DFT results

compound & symmetry & system & method & remark & result \\
\hline
MgBeS$_2$ & I$\bar{4}$2d & n-type carriers & r2SCAN + spin-orbit coupling & - & Seebeck coefficient at 600 K (doping 1e+18 per cm³) -470 μV/K; Seebeck coefficient at 600 K (doping 1e+19 per cm³) -275 μV/K; Seebeck coefficient at 600 K (doping 1e+20 per cm³) -108 μV/K \\
β-hafnium nitride bromide & - & p-type carriers & HSE06 + spin-orbit coupling & - & Seebeck coefficient at 600 K (doping 1e+18 per cm³) 598 μV/K; Seebeck coefficient at 600 K (doping 1e+19 per cm³) 400 μV/K; Seebeck coefficient at 600 K (doping 1e+20 per cm³) 209 μV/K; Seebeck coefficient at 600 K (doping 1e+21 per cm³) 64 μV/K \\
cotunnite-type thorium disulfide & - & p-type carriers & r2SCAN + spin-orbit coupling & - & Seebeck coefficient at 600 K (doping 1e+18 per cm³) 612 μV/K; Seebeck coefficient at 600 K (doping 1e+19 per cm³) 418 μV/K; Seebeck coefficient at 600 K (doping 1e+20 per cm³) 245 μV/K; Seebeck coefficient at 600 K (doping 1e+21 per cm³) 114 μV/K \\
SrZn$_2$As$_2$ & P$\bar{3}$m1 & n-type carriers & r2SCAN + spin-orbit coupling & The undoped crystal's own electrons and holes change the coefficient by 10 μV/K or more up to 10¹⁸ per cm³ at 900 K, and the second set's often at heavier doping and lower temperature too. Those values hang on the gap, and on giving electrons and holes the same relaxation time. r2SCAN usually makes a gap too narrow. HSE06 gives these bands a gap of 1.05 eV & Seebeck coefficient at 600 K (doping 1e+18 per cm³) -468 μV/K; Seebeck coefficient at 600 K (doping 1e+19 per cm³) -273 μV/K; Seebeck coefficient at 600 K (doping 1e+20 per cm³) -102 μV/K; Seebeck coefficient at 600 K (doping 1e+21 per cm³) -61 μV/K \\
Pb2B2O5 & P1 & holes & r2SCAN + spin-orbit coupling & The holes are so heavy that they may hop rather than move in bands, which the calculation assumes & Seebeck coefficient at 600 K (doping 1e+18 per cm³) 732 μV/K; Seebeck coefficient at 600 K (doping 1e+19 per cm³) 534 μV/K; Seebeck coefficient at 600 K (doping 1e+20 per cm³) 335 μV/K; Seebeck coefficient at 600 K (doping 1e+21 per cm³) 132 μV/K \\
Ag$_2$HgGeS$_4$ & I$\bar{4}$2m & p-type carriers & HSE06 + spin-orbit coupling & - & Seebeck coefficient at 600 K (doping 1e+18 per cm³) 705 μV/K; Seebeck coefficient at 600 K (doping 1e+19 per cm³) 508 μV/K; Seebeck coefficient at 600 K (doping 1e+20 per cm³) 316 μV/K; Seebeck coefficient at 600 K (doping 1e+21 per cm³) 152 μV/K \\
Sr$_3$Al$_2$As$_4$ & C2/c & n-type carriers & r2SCAN + spin-orbit coupling & - & Seebeck coefficient at 600 K (doping 1e+18 per cm³) -626 μV/K; Seebeck coefficient at 600 K (doping 1e+19 per cm³) -430 μV/K; Seebeck coefficient at 600 K (doping 1e+20 per cm³) -246 μV/K; Seebeck coefficient at 600 K (doping 1e+21 per cm³) -107 μV/K \\
BaB$_2$S$_4$ & Cc & p-type carriers & r2SCAN + spin-orbit coupling & - & Seebeck coefficient at 600 K (doping 1e+18 per cm³) 780 μV/K; Seebeck coefficient at 600 K (doping 1e+19 per cm³) 582 μV/K; Seebeck coefficient at 600 K (doping 1e+20 per cm³) 384 μV/K; Seebeck coefficient at 600 K (doping 1e+21 per cm³) 189 μV/K \\
K2NiF4-type calcium orthogermanate & - & n-type carriers & r2SCAN + spin-orbit coupling & - & Seebeck coefficient at 600 K (doping 1e+18 per cm³) -484 μV/K; Seebeck coefficient at 600 K (doping 1e+19 per cm³) -289 μV/K; Seebeck coefficient at 600 K (doping 1e+20 per cm³) -120 μV/K \\
2H-CuGaO2 & P63/mmc & holes & r2SCAN + spin-orbit coupling & The undoped crystal's own electrons and holes change the coefficient by 10 μV/K or more up to 10¹⁸ per cm³ at 900 K, and the second set's often at heavier doping and lower temperature too. Those values hang on the gap, and on giving electrons and holes the same relaxation time. r2SCAN usually makes a gap too narrow. HSE06 gives these bands a gap of 2.44 eV & Seebeck coefficient at 600 K (doping 1e+18 per cm³) 877 μV/K; Seebeck coefficient at 600 K (doping 1e+19 per cm³) 679 μV/K; Seebeck coefficient at 600 K (doping 1e+20 per cm³) 480 μV/K; Seebeck coefficient at 600 K (doping 1e+21 per cm³) 279 μV/K \\
LaCO & C2/m & n-type carriers & r2SCAN + spin-orbit coupling & - & Seebeck coefficient at 600 K (doping 1e+18 per cm³) -727 μV/K; Seebeck coefficient at 600 K (doping 1e+19 per cm³) -529 μV/K; Seebeck coefficient at 600 K (doping 1e+20 per cm³) -331 μV/K; Seebeck coefficient at 600 K (doping 1e+21 per cm³) -142 μV/K \\
magnesium tantalate & Pbcn & n-type carriers & r2SCAN + spin-orbit coupling & - & Seebeck coefficient at 600 K (doping 1e+18 per cm³) -785 μV/K; Seebeck coefficient at 600 K (doping 1e+19 per cm³) -587 μV/K; Seebeck coefficient at 600 K (doping 1e+20 per cm³) -389 μV/K; Seebeck coefficient at 600 K (doping 1e+21 per cm³) -194 μV/K \\